Simulation summary

Calculations on HCOOH* → CHOH* + O*, Ru(0001), 1.3 chd nm⁻² precoverage (1.59 nm² cell, chd: 1,3-cyclohexadiene) with harmonic transition-state theory on r²SCAN+rVV10//rev-vdW-DF2 (remark: the same calculation in rev-vdW-DF2 missed its lab check on clean surfaces' barriers; the search may have missed a lower arrangement of the layer) yield a log10(k_1/s⁻¹), forward step, T = 200 °C of 5.1, a log10(k_1/s⁻¹), forward step, T = 300 °C of 6.3 and a log10(k_1/s⁻¹), forward step, T = 400 °C of 7.2.

Calculations on the reaction Al(iPr-amd)(CH3)* → Al(iPr-amd)* + CH3* on Co(0001) (iPr-amd: N,N'-diisopropylacetamidinate) with harmonic transition-state theory on RPBE//rev-vdW-DF2 yield a log10(k_1/s⁻¹), forward step, T = 200 °C of -8.2, a log10(k_1/s⁻¹), forward step, T = 300 °C of -4.6, a log10(k_1/s⁻¹), forward step, T = 400 °C of -2.1 and a log10 of the reverse rate coefficient in s⁻¹ per surface site at 300 °C, for unit coverages of the reacting species of -12.0.

Calculations on the reaction CH3OH* → CH3O* + H* on Mo(321) precovered with 10.8 F per nm² (1.11 nm² cell) with harmonic transition-state theory on optB88-vdW//rev-vdW-DF2 (remark: the same calculation in rev-vdW-DF2 missed its lab check on clean surfaces' barriers) yield a log10(k_1/s⁻¹), forward step, T = 200 °C of 8.6, a log10(k_1/s⁻¹), forward step, T = 300 °C of 9.5, a log10(k_1/s⁻¹), forward step, T = 400 °C of 10.1 and a log10 of the reverse rate coefficient in s⁻¹ per surface site at 300 °C, for unit coverages of the reacting species of 1.9.

Calculations on the reaction Al(N(CH3)2)3* → Al(N(CH3)2)2* + N(CH3)2* on Al/Ru-terminated RuAl(110) with harmonic transition-state theory on rev-vdW-DF2 (remark: this method missed its lab check on barriers) yield a log10(k_1/s⁻¹), forward step, T = 200 °C of 7.0, a log10(k_1/s⁻¹), forward step, T = 300 °C of 8.1, a log10(k_1/s⁻¹), forward step, T = 400 °C of 9.0, a log10 of the reverse rate coefficient in s⁻¹ per surface site at 300 °C, for unit coverages of the reacting species of 9.7 and a log10 of the reactive sticking coefficient at 300 °C of 0.0.